{"compound": "Ra2CuAmO6", "space_group": "I4/mmm", "method": "r2SCAN", "net magnetic moment [μB per atom]": 0.00}
{"compound": "Zr4IrZn", "space_group": "I422", "method": "r2SCAN", "formation energy [eV per atom]": -0.45}